Computed values

Crystal & Space group & Method & Basal-plane resistivity due to electron-phonon scattering at room temperature [micro-ohm cm] & Phonon-limited resistivity along the c axis at room temperature [micro-ohm cm] & λ_e-ph & Conduction-electron mean free path at room temperature [nm] \\
\hline
IrTiSr & P4/nmm, tetragonal & DFT (PBEsol) & 52.27 & 303.9 & 0.396 & 3.143 \\